First-principles data

According to PBEsol, W_3 cluster on the clean GaN(101̄0) surface (most favorable adsorption geometry found, cluster unreacted with the surface) (remark: the same calculation in r2SCAN+rVV10 missed its lab check) has a binding energy per atom against isolated adatoms (positive if bound) of 1.06 eV, an energy per atom relative to the bulk metal of 3.16 eV and a binding energy per atom against free atoms (positive if bound) of 5.98 eV.
According to one-shot HSE06 on r²SCAN+rVV10 orbitals and geometries, an isolated slab with 8 metal-atom layers built from bulk P21/c ZrO₂ in the (011) orientation (38 Å² surface cell, 1 H₂O added to each of the top and bottom faces) (remark: not checked against measurements; sensitive to the arrangement of H; the k-mesh can miss a band edge) has an ionisation energy (mean of both faces) of 6.92 eV, an electron affinity (mean of both faces) of 1.46 eV and a computed band gap (counting any surface states) of 5.5 eV.